First-principles data

crystal, space group, functional, theoretical electronic band gap [eV]
orthorhombic OsTi₇Al₁₆O₄₀, "Fmm2, No. 42", hybrid DFT (HSE06), 2.07
Ag2MgGeTe4, I-4, hybrid DFT (HSE06), 1.08